Simulation summary

tetragonal lanthanum palladium copper antimonide LaPdCuSb$_{2}$ (space group #129) by r2SCAN meta-GGA → unscreened plasma energy of free electrons 4.10 eV, least unscreened plasma energy over polarisations 3.05 eV, lowest plasmon 13.79 eV, plasmonic quality −ε1/ε2 at 633 nm 0.06, sunlight absorbed by an opaque piece 43 %, daylight through a 10 nm film 26 %
NpH2 (space group Fm-3m) by r2SCAN meta-GGA → unscreened plasma energy of free electrons 2.50 eV, lowest plasmon 14.49 eV, interband onset 0.42 eV, sunlight absorbed by an opaque piece 61 %, daylight through a 10 nm film 43 %, mean interband ε2 from 800 to 2500 nm 14
trigonal strontium rhodium palladium arsenide Sr$_{3}$Rh$_{2}$Pd$_{2}$As$_{4}$ (space group #164) by r2SCAN meta-GGA → unscreened plasma energy of free electrons 4.39 eV, least unscreened plasma energy over polarisations 0.33 eV, lowest plasmon 14.05 eV, sunlight absorbed by an opaque piece 49 %, daylight through a 10 nm film 43 %, width of hyperbolic range 0.37 eV
Mg8Rh4B (space group Fd-3m) by r2SCAN meta-GGA → unscreened plasma energy of free electrons 3.72 eV, plasmonic quality −ε1/ε2 at 633 nm 0.37, sunlight absorbed by an opaque piece 36 %, daylight through a 10 nm film 27 %, mean interband ε2 from 800 to 2500 nm 36
hexagonal magnesium iridium silicide Mg$_{2}$Ir$_{12}$Si$_{7}$ (space group #174) by r2SCAN meta-GGA → unscreened plasma energy of free electrons 1.42 eV, least unscreened plasma energy over polarisations 0.91 eV, lowest plasmon 23.92 eV, sunlight absorbed by an opaque piece 46 %, daylight through a 10 nm film 23 %, width of hyperbolic range 0.00 eV
Ca2Ni6GeC (space group R-3m) by r2SCAN meta-GGA → unscreened plasma energy of free electrons 2.72 eV, least unscreened plasma energy over polarisations 2.66 eV, lowest plasmon 12.99 eV, plasmonic quality −ε1/ε2 at 633 nm 0.42, sunlight absorbed by an opaque piece 40 %, daylight through a 10 nm film 38 %
LaPt2SnSi (space group P4/nmm) by r2SCAN meta-GGA → unscreened plasma energy of free electrons 4.76 eV, least unscreened plasma energy over polarisations 3.58 eV, lowest plasmon 14.46 eV, plasmonic quality −ε1/ε2 at 633 nm 0.10, sunlight absorbed by an opaque piece 44 %, daylight through a 10 nm film 31 %
hexagonal Ca-Rh-Au compound Ca$_{6}$RhAu$_{2}$ (space group #189) by r2SCAN meta-GGA → unscreened plasma energy of free electrons 2.54 eV, least unscreened plasma energy over polarisations 2.38 eV, lowest plasmon 3.38 eV, width of clear window above plasmon 0.00 eV, plasmonic quality −ε1/ε2 at 633 nm 0.64, sunlight absorbed by an opaque piece 38 %
BaZn2AlSi (space group Imm2) by r2SCAN meta-GGA → unscreened plasma energy of free electrons 3.92 eV, least unscreened plasma energy over polarisations 2.06 eV, lowest plasmon 12.11 eV, sunlight absorbed by an opaque piece 46 %, daylight through a 10 nm film 18 %, width of hyperbolic range 0.12 eV
tetragonal Mg-Hf-Zn compound MgHfZn$_{2}$ (space group #123) by r2SCAN meta-GGA → unscreened plasma energy of free electrons 5.38 eV, least unscreened plasma energy over polarisations 5.33 eV, lowest plasmon 14.20 eV, plasmonic quality −ε1/ε2 at 633 nm 0.04, sunlight absorbed by an opaque piece 39 %, daylight through a 10 nm film 28 %
tetragonal Ti-Ir compound Ti$_{2}$Ir (space group #139) by r2SCAN meta-GGA → unscreened plasma energy of free electrons 4.01 eV, least unscreened plasma energy over polarisations 3.20 eV, sunlight absorbed by an opaque piece 41 %, daylight through a 10 nm film 13 %, mean interband ε2 from 800 to 2500 nm 36
hexagonal barium gallium silicide BaGaSi (space group #194) by r2SCAN meta-GGA → unscreened plasma energy of free electrons 3.45 eV, least unscreened plasma energy over polarisations 2.23 eV, lowest plasmon 11.34 eV, sunlight absorbed by an opaque piece 59 %, daylight through a 10 nm film 30 %, width of hyperbolic range 0.20 eV
tetragonal yttrium magnesium copper germanide Y$_{2}$MgCu$_{3}$Ge$_{4}$ (space group #115) by r2SCAN meta-GGA → unscreened plasma energy of free electrons 4.25 eV, least unscreened plasma energy over polarisations 2.15 eV, lowest plasmon 15.26 eV, sunlight absorbed by an opaque piece 44 %, daylight through a 10 nm film 23 %, width of hyperbolic range 0.03 eV
orthorhombic Sc-Zn-Sn compound Sc$_{6}$Zn$_{5}$Sn (space group #65) by r2SCAN meta-GGA → unscreened plasma energy of free electrons 2.88 eV, least unscreened plasma energy over polarisations 2.61 eV, lowest plasmon 13.59 eV, plasmonic quality −ε1/ε2 at 633 nm 0.00, sunlight absorbed by an opaque piece 48 %, daylight through a 10 nm film 26 %
La2Pt9Ga (space group Cmmm) by r2SCAN meta-GGA → unscreened plasma energy of free electrons 3.59 eV, least unscreened plasma energy over polarisations 3.33 eV, lowest plasmon 12.03 eV, plasmonic quality −ε1/ε2 at 633 nm 0.21, sunlight absorbed by an opaque piece 37 %, daylight through a 10 nm film 19 %
ScRhGe (space group P4/nmm) by r2SCAN meta-GGA → unscreened plasma energy of free electrons 3.12 eV, least unscreened plasma energy over polarisations 2.77 eV, lowest plasmon 15.48 eV, sunlight absorbed by an opaque piece 48 %, daylight through a 10 nm film 21 %, width of hyperbolic range 0.00 eV